First-principles data

crystal & symmetry & system & theory & remark & result \\
\hline
Al2 Bi1 P1 & No. 166 & -1.2% biaxial strain in the (0001) plane & PBEsol & - & total density of states (TDOS) at E$_{F}$ 0.404 states/eV per atom; Fermi-surface average of v$_{F}$ 10.35 10⁵ m/s; energy difference ΔE with respect to the unstrained lattice 2.166 meV/atom; mean in-plane stress (negative in compression) -1.420 GPa \\
spinel ZnIn2O4 & Fd-3m & - & PBE+D3 & - & atomic volume 12.9 Å³ per atom \\
AlInGa6Sb8 & F-43m & at 2 GPa & PET-MAD-S 1.6 (machine-learned potential) & - & atomic volume 28.6 Å³ per atom \\
W3Re & Immm & +3% uniaxial strain along [001] & MACE-MPA-0 (machine-learned potential) & - & energy difference ΔE with respect to the unstrained lattice 15.86 meV/atom; uniaxial stress (+ tensile, − compressive) 10.51 GPa \\
Ge2 Hf1 Pb1 & No. 115 & - & PW91 & doubtful: it includes the strain energy of another functional's geometry & formation energy from the elements 0.38 eV/atom \\
HfWO5 & Pmn21 & -0.5% uniaxial strain along [001] & revTPSS & - & theoretical smallest direct gap 0.990 eV \\
B2 La1 O6 Sc1 & No. 148 & - & r2SCAN & - & mass density 4.227 g/cm3; mean NN distance 1.561 angstrom; lattice parameter a 4.983 angstrom; c lattice constant 16.52 angstrom; first-shell ⟨d⟩ at the O site 1.378 angstrom \\
In1 Pb1 & No. 166 & - & LAK & - & atomic volume 32.6 Å³ per atom \\
Bi2 Ca1 Mg2 & No. 164 & - & PW91 & - & theoretical smallest direct gap 0.535 eV \\
C1 N1 Zr2 & No. 123 & P4/mmm order with 67% unlike pairs & PET-OMAD-S (machine-learned potential) & - & ΔE vs. P4mm order -12.46 meV/atom \\
α-cesium chloride & - & +1.5% biaxial strain in the (001) plane & LAK & - & energy difference ΔE with respect to the unstrained lattice 1.993 meV/atom; mean in-plane stress (negative in compression) 0.670 GPa \\
GaAlO3 & R3c & -0.5% biaxial strain in the (0001) plane & r2SCAN & - & m$_{e}$* 0.37 m₀ \\